Computed values

RPBE//rev-vdW-DF2 predicts that H2O* + O* → 2 OH* on Rh(111) with 11.9 O/nm² precoverage (supercell area of 1.01 nm²) (remark: not checked against measurements) has an energy of reaction with all species adsorbed separately of 0.80 eV.

rev-vdW-DF2 predicts that the surface reaction Ir(CH2CHCH2)2_ads → Ir(CH2CHCH2)_ads + CH2CHCH2_ads over Ir(100) (remark: this method puts whole depositions too far uphill) has an energy of reaction with all species adsorbed separately of -0.25 eV.

r2SCAN+rVV10//rev-vdW-DF2 predicts that the reaction Al(C2H5)2(hfac)* → Al(C2H5)2* + hfac* on Al/Cu-terminated θ-CuAl2(101) (hfac: hexafluoroacetylacetonate) (remark: this method puts whole depositions too far uphill; the surface itself rearranges) has an energy of reaction with all species adsorbed separately of 0.64 eV.

rev-vdW-DF2 gives the reaction Ni(tmeda)Cl2* → Ni(tmeda)Cl* + Cl* on Al-terminated NiAl(100) (tmeda: tetramethylethylenediamine) (remark: this method puts whole depositions too far uphill) an energy of reaction with all species adsorbed separately of -0.32 eV.

HSE06-D3(BJ)//r2SCAN+rVV10 with a ωB97M-V cluster correction gives the reaction I* + H* → HI(g) (recombinative desorption) at the two atoms of one dimer (Si-I and Si-H) on silicon (001)-2x1 passivated with chlorine except at the sites involved (cell area 2.36 nm²) (remark: not checked against measurements) a reaction energy to the separated products of 3.19 eV, a ΔE_rxn to the adsorbed products, prior to product desorption of 2.37 eV and a desorption energy E_des of the gaseous product of 0.83 eV.